Computed values

According to DFT-PBEsol, LuNi2B2C (space group I4/mmm) has a density of states within about 0.2 eV of the Fermi level of 0.493 states/eV per atom.
At the WC level, a (111) film of CoSi2 (about 9 Å thick, with Ta for the outermost Si) shows a density of states within about 0.2 eV of the Fermi level of 0.495 states/eV per atom.
According to DFT (LDA), a (110) film of W (about 11 Å thick, with Ta for the outermost W) has a density of states within about 0.2 eV of the Fermi level of 0.597 states/eV per atom.
According to DFT-PBE, MoW (space group Cmmm) has a density of states within about 0.2 eV of the Fermi level of 0.532 states/eV per atom and a mean Fermi velocity of 7.765 10⁵ m/s.
At the PW91 level, a (111) slab of Cu (space group Fm-3m) (d_slab = 4.2 Å) shows a density of states within about 0.2 eV of the Fermi level of 0.351 states/eV per atom.
According to DFT-PBEsol, a (100) slab of Hf2N3Ti (space group C2/m) (d_slab = 6.6 Å) (remark: doubtful) has a density of states within about 0.2 eV of the Fermi level of 0.374 states/eV per atom.
At the DFT-PBE level, the (111) surface of Ta3Cu (space group Pm-3m) (4.6 Å film) shows a density of states within about 0.2 eV of the Fermi level of 1.369 states/eV per atom.
At the DFT-PBEsol level, a (11-20) slab of RhRu (space group P-6m2) (d_slab = 8.1 Å) shows a density of states within about 0.2 eV of the Fermi level of 1.672 states/eV per atom.
According to DFT-PBE, the (010) surface of Hf2Ti2NbN5 (space group Imm2) (6.6 Å film) has a density of states within about 0.2 eV of the Fermi level of 0.421 states/eV per atom.
According to DFT-PBEsol, a (11-20) slab of Ag2Th (space group P6/mmm) (d_slab = 7.2 Å) has a density of states within about 0.2 eV of the Fermi level of 1.208 states/eV per atom.
According to RPBE, a (11-20) slab of PTa (space group P-6m2) (d_slab = 16.4 Å) has a density of states within about 0.2 eV of the Fermi level of 0.353 states/eV per atom.
At the DFT-r2SCAN level, a (100) slab of AuSe2Tl (space group I-4m2) (d_slab = 3.7 Å) shows a density of states within about 0.2 eV of the Fermi level of 1.037 states/eV per atom.
At the DFT (LDA) level, the (11-20) surface of Mo3CrN4 (space group P-6m2) (4.2 Å film) (remark: doubtful) shows a density of states within about 0.2 eV of the Fermi level of 0.480 states/eV per atom.
According to DFT-PBE, anti-CdI2-type OTi2 (space group P-3m1) has a density of states within about 0.2 eV of the Fermi level of 0.364 states/eV per atom and a mean Fermi velocity of 3.772 10⁵ m/s.
According to DFT-PBE, a (001) slab of α-PtTi (d_slab = 14.5 Å) has a density of states within about 0.2 eV of the Fermi level of 0.996 states/eV per atom.
At the DFT-PBEsol level, NiZnSn2 (space group P-3m1) shows a density of states within about 0.2 eV of the Fermi level of 0.385 states/eV per atom, a mean Fermi velocity of 8.938 10⁵ m/s, a shear modulus (Hill average) of 39.74 GPa, a Young's modulus (Hill average) of 103.5 GPa, an elastic constant C11 of 137.1 GPa and an elastic constant C12 of 71.36 GPa.
At the r2SCAN+SOC level, the (111) surface of Pd (space group Fm-3m) (8.9 Å film) shows a density of states within about 0.2 eV of the Fermi level of 2.005 states/eV per atom.
According to DFT-PBEsol, a (110) slab of Al2CoCu (space group P4/mmm) (d_slab = 8.0 Å) has a density of states within about 0.2 eV of the Fermi level of 0.554 states/eV per atom.
At the DFT-r2SCAN level, a (10-11) slab of Bi2GeSe2Te2 (space group R-3m) (d_slab = 7.1 Å) shows a density of states within about 0.2 eV of the Fermi level of 0.374 states/eV per atom.
At the DFT (LDA) level, a (010) slab of MoNb2W (space group Cmmm) (d_slab = 4.5 Å) shows a density of states within about 0.2 eV of the Fermi level of 1.059 states/eV per atom.
According to DFT-PBEsol, a (100) slab of α-Ga (d_slab = 6.8 Å) (remark: doubtful) has a density of states within about 0.2 eV of the Fermi level of 0.505 states/eV per atom.
At the r2SCAN+rVV10 level, a 2D form of 2H-S2Ta (thickness of 3 layers) shows a density of states within about 0.2 eV of the Fermi level of 0.755 states/eV per atom.
When Co (phase not stated) is measured, the ordered moment is 1.71 μB (for Co, spin moment, 3d plus 4s, neutron diffraction). At the DFT-r2SCAN level, dhcp Co (space group P6_3/mmc) shows a density of states within about 0.2 eV of the Fermi level of 0.681 states/eV per atom, a mean Fermi velocity of 4.018 10⁵ m/s, a spin polarisation near the Fermi level of -63.02 % and a largest spin moment on one atom of 1.824 μB.
At the DFT-PBEsol level, the (001) surface of Ni3Al4 (space group C2/m) (13.7 Å film) shows a density of states within about 0.2 eV of the Fermi level of 0.544 states/eV per atom.